Within DFT-HSE06, O3PdSr [P6_322] is found to have a calculated minimum vertical band gap of 3.693 eV.
Within DFT-PBEsol, GaPtV [P-62m] is found to have a compression modulus of 202 GPa.
HfTaNbC2 [Imm2] was studied in DFT (LDA), where its N(E) within ~0.2 eV of E_F equals 0.302 states/eV per atom.
La2PdPt [Amm2] (at the lattice parameters of La2PdCu) was studied in DFT-PBEsol, where its N(E) within ~0.2 eV of E_F equals 0.722 states/eV per atom, its avg. Fermi velocity v_F equals 5.106 10⁵ m/s, its ħω_p (directional average) equals 4.952 eV and its ρ_0λ averaged over transport directions equals 11.89 10⁻¹⁶ Ω m².
Cd2MgSe3 [P6_3mc] was studied in rSCAN, where its ΔH_f equals -0.98 eV/atom.
AgAsO4Zn [I-4] was studied in DFT-PBEsol, where its lowest Γ-point phonon frequency excluding acoustic modes (imaginary reported as negative) equals 45.00 cm⁻¹, its average electronic part of the relative permittivity equals 3.950, its polarization-averaged long-wavelength refractive index equals 1.987 and its birefringence Δn (n_e − n_o) equals -0.096.
CGe2Si2 [Imm2] was studied in DFT-r2SCAN (remark: without LO-TO splitting), where its maximum zone-center phonon frequency (no LO-TO splitting) equals 608 cm⁻¹.
CsH2Rb [R3m] was studied in optB88-vdW, where its average volume per atom equals 29.1 Å³/atom.